## HgBeO2 (P21)
G0W0@r²SCAN results
calculated Eg^G₀W₀: 2.65 eV